First-principles data

At the PBE+D3(BJ) level, neutral S_Se (next to 3 W) in monoclinic NbW3S5Se3 in Cm (24-atom cell, chemical potentials of the pure elements) shows an E_form of -0.54 eV.
At the WC level, the (100) surface plane of orthorhombic MgCd2S3 in Pmn2_1 (4.1 Å thin film) shows an electron affinity (EA) of 3.50 eV.